Calculated properties

Boltzmann equation in r2SCAN+rVV10, with Cd's mass set to 24.3 run on cadmium tin phosphide chalcopyrite, temperature: 300, mass of: Cd, mass: 24.3 finished: wave-like tunneling fraction of the lattice thermal conductivity at 300 K from the Boltzmann transport equation in r2SCAN with the mass of one element altered = 1.00 %, four-phonon contribution to the total scattering rate of heat-carrying phonons at 300 K with one element's mass modified (BTE, r2SCAN) = 12.0 %, mean free path Λ50 at which the normalized cumulative κ_lat reaches 0.5 (r²SCAN BTE, one element's mass modified, T = 300 K) = 262.8 nm, κph,a (300 K, r2SCAN BTE, modified mass for one atomic species) = 18.77 W/(m·K), b-direction κph at 300 K from the Peierls–Boltzmann equation at the r²SCAN level, with one element assigned a different atomic mass = 18.77 W/(m·K), c-axis lattice thermal conductivity at 300 K from the Boltzmann transport equation in r2SCAN with the atomic mass of one element altered = 19.82 W/(m·K)
r2SCAN run on monoclinic Nb2SeTe2 [P2_1/m] finished: resistivity ρ at 300 K = 327.4 uOhm cm
r2SCAN run on orthorhombic O4S2Sc4Te [Amm2] finished: bulk modulus B0 = 110 GPa
r2SCAN run on triclinic CaO5Si2(211) surface [P-1] finished: specific surface energy = 0.77 J m⁻²
LDA run on orthorhombic scandium digermanide (ScGe2) [Cmcm] finished: heat of formation = -0.68 eV/atom
r2SCAN run on tetragonal AuBaSn3(110) surface [I4mm] finished: vacuum work function = 3.51 eV
MPB, on r2SCAN with the gap of HSE06 run on chalcopyrite BeGeP2 finished: minimum pitch between two waveguides at 1550 nm = 1176 nm
r2SCAN run on cubic thulium phosphide (TmP) [Fm-3m] finished: heat of formation = -1.87 eV/atom
r2SCAN+rVV10 run on tetragonal AsOYZn(101) surface [P4/nmm] finished: specific surface energy = 1.14 J m⁻²
perturbation theory (r2SCAN) run on rhombohedral Bi2CaSe4 [R-3m], temperature: 900, bands: hse06, carriers: electrons, doping: 19 finished: high-frequency dielectric constant used as input to AMSET = 10.4
r2SCAN run on KZn2(BO3)Cl2 [R32] finished: shear modulus = 15 GPa, Young's modulus E = 38 GPa
phonons alone in r2SCAN, at 300 K run on orthorhombic GaGe7Zr4 [Pmm2], spin-orbit: if heavy finished: resistivity due to electron-phonon scattering at 300 K = 28.00 uOhm cm, conduction-electron mean free path at 300 K calculated with r2SCAN plus any correction for spin-orbit interaction = 11.9 nm
DD-r2SCANH run on orthorhombic magnesium hydroxyfluoride (Mg(OH)F) [Pnma] finished: bandgap difference (lowest direct − fundamental, DD-r2SCANH) = 0.00 eV
Boltzmann equation in r2SCAN+U run on monoclinic Cr2O7P [P2_1] finished: relative contribution of phonon coherences to the lattice thermal conductivity at 300 K (BTE, r2SCAN+U) = 13.02 %, average phonon linewidth-to-frequency ratio at 300 K from the Boltzmann transport equation with r2SCAN+U = 2.21 %
r2SCAN run on Cu2TeBr [P4mm] finished: ξ_clean (r²SCAN) = 2216 nm, r2SCAN London penetration depth λL in the clean limit = 68 nm, electron–phonon coupling constant times mean square phonon energy in r2SCAN = 22 meV², logarithmic average phonon frequency ω_log in r2SCAN = 4.1 meV
r2SCAN run on YSc2S3 [P-3m1] finished: bulk modulus B0 = 104 GPa